Task: estimate the r2SCANh result for CdZnAsI (No. 33).
Answer: computed least direct gap 2.01 eV, density 5.20 g/cm³ and energy above competing phases 6 meV/atom